## amorphous In-Ga-Zn-O (In:Ga:Zn = 1:2:1), O atom (bonded to 2 Ga and 1 Zn at 1.80 to 1.94 Å), defect-free quenched configuration #2
r²SCAN results
remark: such values missed their lab check; a learned potential made the glass
¹⁷O quadrupole coupling constant (C_Q): 5.04 MHz
EFG asymmetry parameter η: 0.55

## HF2⁻ attack in aqueous solution that breaks the Si–Si bond of SiF2-Si on a (100)-type edge of a ten-atom silicon cage passivated with hydrogen, 3 added explicit waters, c(etchant) = 1 mol/L, along the associative path
r²SCAN-D4/SMD//B3LYP-D4 results
remark: this method missed its lab check; rough, as its top isn't a saddle
Gibbs free energy barrier at 25 °C (largest rise from the reactants or any preceding minimum): 40.7 kJ/mol
log10 of the Eyring rate constant per bond (s⁻¹) at 25 °C and 1 M etchant: 5.7